Calculated properties

We ran r²SCAN+rVV10 on monoclinic C4H4CaO6 in #15 and found that its electron density of states mass is 8.4 m_e, its effective density of conduction states at 300 K is 6.1e+20 per cm³, its distance to the next conduction band is 0.00 eV, its hole mass is 5.0 m_e, its hole density of states mass is 6.5 m_e and its effective density of valence states at 300 K is 4.1e+20 per cm³. When Fe2Pt8In in C2/m is calculated with DFT (r2SCAN), the mean Bader basin volume (Fe) is 9.6 Å³, the mean Bader basin volume (Pt) is 16.9 Å³ and the mean Bader basin volume (In) is 13.1 Å³.